First-principles data

AgPdSc in Cmcm, +4.5% shear deformation between [010] and [100]
functional: PBEsol
remark: without LO-TO splitting
top zone-centre optical mode: 250 cm⁻¹

Sr3Ga3Ge2SbO14 in P321
functional: TPSS
remark: doubtful: it includes the strain energy of another functional's geometry
formation enthalpy: -2.19 eV per atom

Y<sub>2</sub>La<sub>2</sub>O in P4/mmm
functional: MACE-MPA-0 (machine-learned potential)
formation enthalpy: -1.20 eV per atom

GeSi2 in P-3m1
functional: PBEsol
minimum optical phonon frequency ω<sub>min</sub> at the Γ point (imaginary modes negative): 73.74 cm⁻¹
lattice thermal conductivity (κ<sub>xx</sub> + κ<sub>yy</sub> + κ<sub>zz</sub>)/3 at 300 K: 64.58 W/(m·K)
lattice thermal conductivity κ<sub>⊥</sub> (normal to c) at 300 K: 70.61 W/(m·K)
c-axis κ<sub>lat</sub> at 300 K: 52.52 W/(m·K)
isotopically pure lattice thermal conductivity κ<sub>pure</sub> at 300 K, averaged over x, y and z: 73.50 W/(m·K)

Lu<sub>6</sub>TeO<sub>12</sub> in R-3
functional: PBEsol
minimum optical phonon frequency ω<sub>min</sub> at the Γ point (imaginary modes negative): 84.42 cm⁻¹

ordered Hf<sub>0.5</sub>Zr<sub>0.5</sub>Hg in P4mm
functional: rev-vdW-DF2
formation enthalpy: -0.08 eV per atom

Al<sub>3</sub>BN<sub>2</sub>P<sub>2</sub> in P-4m2
functional: PBEsol
Hill shear modulus: 92.77 GPa
Hill-averaged Young's modulus: 231.3 GPa
C11: 302.8 GPa
C12: 45.05 GPa
C13: 115.6 GPa

Ti<sub>3</sub>ZrHf<sub>2</sub>N<sub>6</sub> in C2/m, uniaxially strained by -0.8% along [100]
functional: r2SCAN+SOC
DOS within ~0.4 eV of E<sub>F</sub>: 0.384 states/eV per atom
ΔE vs. the undeformed cell: 0.853 meV atom⁻¹
uniaxial stress (tension positive): -3.218 GPa

ordered PbS<sub>0.2</sub>Se<sub>0.6</sub>Te<sub>0.2</sub> in I4mm, uniaxially strained by -2.25% along [001], zero transverse strain
functional: GFN1-xTB (tight binding)
minimum optical phonon frequency ω<sub>min</sub> at the Γ point (imaginary modes negative): -72.48 cm⁻¹

CF5NS2 in P-1, at 2 GPa
functional: HSE06+D3(BJ)
remark: without LO-TO splitting
top zone-centre optical mode: 2017 cm⁻¹

Ba<sub>2</sub>SH<sub>2</sub> in P-3m1
functional: r2SCAN
formation enthalpy: -1.34 eV per atom

Hf2Mo in Cmcm
functional: r2SCAN
V/N: 19.7 Å³/atom

NaCd2AlSe3S in Cm
functional: r2SCAN+rVV10
remark: doubtful
direction-averaged hole mass m<sub>h</sub> (harmonic mean): 0.710 m₀

K<sub>3</sub>Rb<sub>3</sub>OS<sub>2</sub> in Fmm2
functional: HSE06
theoretical minimum direct band gap: 2.398 eV
direction-averaged hole mass m<sub>h</sub> (harmonic mean): 0.958 m₀

Zn<sub>4</sub>AgAu<sub>3</sub> in R-3m, +2.25% shear deformation between [0001] and [11-20]
functional: HSE03
theoretical band gap: 0.00 eV

ordered Cd<sub>0.8</sub>Zn<sub>0.2</sub>O in I4
functional: PBEsol
C33: 166.5 GPa
C44: 50.16 GPa
ν<sub>VRH</sub>: 0.350
polycrystalline P-wave velocity: 5.057 km s⁻¹
S-wave velocity of the polycrystalline material: 2.428 km s⁻¹
Debye temperature (elastic): 352.1 K

NbHf5C6 in P-3m1
functional: LDA
DOS within ~0.4 eV of E<sub>F</sub>: 0.214 states/eV per atom

ordered Cs<sub>0.25</sub>Rb<sub>0.5</sub>K<sub>0.25</sub>H in Cmmm
functional: HSEsol
conduction-band effective mass: 0.48 m₀

AgIn in P6<sub>3</sub>/mmc
functional: rev-vdW-DF2
remark: without LO-TO splitting
top zone-centre optical mode: 166 cm⁻¹

AlMgIrTi in F-43m, keeping the TiIrZnAl lattice
functional: evGW@r2SCAN
theoretical band gap: 1.48 eV

Ga<sub>4</sub>LuN<sub>5</sub> in I4/m
functional: PET-OMAD-S+D3(BJ) (machine-learned potential)
V/N: 10.0 Å³/atom

LaTeO in I4/mmm
functional: r2SCAN
conduction-band effective mass: 0.43 m₀

CuBa<sub>2</sub>O<sub>2</sub>F<sub>2</sub> in I4/mmm, +3.6% shear deformation between [110] and [001]
functional: HSE06
minimum optical phonon frequency ω<sub>min</sub> at the Γ point (imaginary modes negative): 81.48 cm⁻¹

CuScHf in I4mm, keeping the HfTiCu lattice
functional: MS2
DOS within ~0.2 eV of E<sub>F</sub>: 1.271 states/eV per atom
mean Fermi speed: 2.239 10⁵ m/s

Ga<sub>2</sub>PtAgTi<sub>2</sub> in P-6m2
functional: PBEsol+DMFT
largest screened d-shell local moment in the paramagnetic phase: 0.310 Bohr magnetons
largest instantaneous d-shell magnetic moment: 1.659 Bohr magnetons
effective mass enhancement: 1.269

Mg<sub>6</sub>SrBa<sub>2</sub>N<sub>6</sub> in P-31m
functional: PBEsol
direction-averaged hole mass m<sub>h</sub> (harmonic mean): 0.442 m₀
Hill shear modulus: 65.13 GPa
Hill-averaged Young's modulus: 158.8 GPa
maximum zone-centre phonon frequency ω<sub>max</sub> of the modelled cell: 487.9 cm⁻¹
energy of mixing ΔE<sub>mix</sub> (reference states: SrMg<sub>2</sub>N<sub>2</sub> and BaMg<sub>2</sub>N<sub>2</sub>, both in space group P-3m1): 9.029 meV atom⁻¹
ν<sub>VRH</sub>: 0.219

TaRb<sub>2</sub>SBr<sub>5</sub> in I4mm
functional: PBEsol
remark: without LO-TO splitting
top zone-centre optical mode: 466 cm⁻¹

SnZnSeO<sub>6</sub> in P312
functional: PBEsol
Hill shear modulus: 44.17 GPa
Hill-averaged Young's modulus: 119.7 GPa
C11: 285.4 GPa
C12: 149.8 GPa
C13: 65.95 GPa

ZrNiO<sub>3</sub> in R-3, (10-10) in-plane biaxial strain of +1.5%
functional: PBEsol
remark: without LO-TO splitting
top zone-centre optical mode: 631 cm⁻¹

ordered Mg<sub>1.5</sub>Zn<sub>0.5</sub>SnO<sub>3</sub> in Pm
functional: HSE06
remark: doubtful
conduction-band effective mass: 0.50 m₀

NiTiHf<sub>2</sub> in P4mm
functional: MACE-MPA-0 (machine-learned potential)
minimum optical phonon frequency ω<sub>min</sub> at the Γ point (imaginary modes negative): 87.45 cm⁻¹

AlB<sub>3</sub>N<sub>4</sub> in Cm
functional: vdW-DF-C09
theoretical band gap: 2.40 eV